NiRh14Zn [Amm2]
functional: r2SCAN meta-GGA
magnetic moment per atom: 0.0 μ_B/atom

BeCsMnSe$_3$ [#63]
functional: r2SCAN+rVV10
magnetic moment per atom: 0.7 μ_B/atom

In$_2$Mn$_3$O$_8$ [#12]
functional: r2SCAN+U
magnetic moment per atom: 0.2 μ_B/atom

Ti6Pd5Au [Cmmm]
functional: r2SCAN meta-GGA
magnetic moment per atom: 0.0 μ_B/atom

Au$_2$EuSi$_2$ [#139]
functional: r2SCAN meta-GGA
magnetic moment per atom: 0.0 μ_B/atom

CeMgZn$_2$ [#225]
functional: r2SCAN meta-GGA
magnetic moment per atom: 0.2 μ_B/atom

MnNi$_{14}$Ta [#123]
functional: r2SCAN meta-GGA
magnetic moment per atom: 0.7 μ_B/atom

Yb2Si2O7 [C2/m]
functional: r2SCAN meta-GGA
magnetic moment per atom: 0.0 μ_B/atom